Calculated properties

Crystal  Space group  System  Functional  Result
CdS  P63mc, hexagonal  scandium on a cadmium site at an I2-type (0001) stacking fault, in the q = +1 charge state  DFT (r2SCAN)  Bader charge on Sc at the site closest to the fault plane 1.86 e; nearest-neighbour distance of Sc at the site closest to the fault plane 2.465 Å; Bader charge on Sc in the bulk-like region far from the fault 1.86 e; nearest-neighbor distance of Sc far from the fault 2.466 Å
one Sc atom on a free-standing pristine TiS2 monolayer with the octahedral 1T structure  -  as adsorbed  r2SCAN+rVV10  net Bader charge of Sc 1.73 e; nearest-neighbor Sc–S distance 2.32 Å; nearest-neighbor Sc–Ti distance 3.39 Å
one Sc atom on free-standing monolayer h-BN with a divacancy  -  where it lands  r2SCAN+rVV10  net Bader charge of Sc 1.71 e; atomic moment of scandium by Hirshfeld analysis 0.34 μB; total spin moment of the cell 1 μB; nearest-neighbor Sc–N distance 1.96 Å; nearest-neighbor Sc–B distance 2.47 Å
one Sc atom on free-standing graphene with a divacancy  -  where it lands  r2SCAN+rVV10  net Bader charge of Sc 1.71 e; atomic moment of scandium by Hirshfeld analysis 0.14 μB; total spin moment of the cell 1 μB; nearest-neighbor Sc–C distance 2.11 Å